First-principles data

With hybrid DFT (HSE06), we obtain for tantalum substituting for platinum (11-fold site) in diplatinum silicide (space group P31m) (1-in-18 replacement) a near-Fermi-level density of states (DOS, window half-width ≈ 0.4 eV) of 0.216 states/eV per atom. Calculations on Zn substituting for Fe (next to 6 Al and 2 Ga) in Fe4GaAl3 (space group Pmmm) (25% Zn) with WC yield a near-Fermi-level density of states (DOS, window half-width ≈ 0.4 eV) of 0.893 states/eV per atom, a degree of spin polarisation around EF of -9.43 %, a net spin magnetic moment per cell of 0.398 Bohr magnetons and a largest local spin magnetic moment μ_spin of 0.338 Bohr magnetons.